Calculated properties

The initial uptake of HfCl4 after the inhibitor acetic acid (100 Pa; a full layer wherever it stays) on a-MoO3 (4.1 OH/nm², model of Mo native oxide) vs. a-SiO2 (4.1 OH/nm²) (precursor partial pressure 10 Pa) was studied in transition-state theory on r²SCAN+rVV10 (no better than guessing on published processes) (remark: this method missed its lab check on sticking probabilities; first steps on ideal surfaces, not a film's selectivity; one patch of a glass that a learned potential made; the limits are for a further step that takes 1 s or no time; the slab has a lower form; this approach missed its lab check on selectivity; uptake on SiO2 may be too low; uptake on oxidised Mo is rough), where its lower-bound estimate of the decadic logarithm of the uptake-rate ratio of oxidised Mo to SiO2 at 150 °C equals -2.8, its lower-bound estimate of the decadic logarithm of the uptake-rate ratio of oxidised Mo to SiO2 at 250 °C equals -2.8, its log10 of the oxidized-Mo/SiO2 uptake rate ratio, upper limit, at 150 °C equals 2.5 and its log10 of the oxidized-Mo/SiO2 uptake rate ratio, upper limit, at 250 °C equals 2.7.